When Al0.4375In0.5625P/AlP0.5As0.5 grown on GaAs(110) is calculated with HSE06 with spin–orbit coupling, the electron barrier from the first layer into the second is -0.158 eV, the hole barrier from the first layer into the second is 0.0533 eV, the calculated first layer's gap is 2.10 eV and the calculated second layer's gap is 2.00 eV. We ran HSE06 with spin–orbit coupling on In0.3125Al0.125Ga0.5625P0.4375Sb0.5625/In0.5625Ga0.4375P0.375Sb0.625 grown on InAs0.4375P0.5625(110) and found that its electron barrier from the first layer into the second is -0.127 eV.